DFT results

Q: What does PBEsol give for the band of the bend of OH bonded to Si (mixed with the Si-O stretch of O bonded to Hf and Si; the higher in wavenumber of 2 such; one mode per cell) at the reacting site before the step O-Hf(C5H5)(OH)2* + H2O → O-Hf(OH)3* + CpH (earlier: HfCp(NMe2)3 binds at O-H and loses NMe2 as HNMe2, then H2O replaces the grafted group's NMe2 with OH, releasing HNMe2 (twice)) on hydroxylated (101) face of α-cristobalite SiO2 with 4.9 OH nm⁻² present as single silanols (A_cell = 1.6 nm²) (remark: not checked against measurements)?
A: The per-cell infrared absorption intensity for light polarized normal to the surface is 65 km/mol.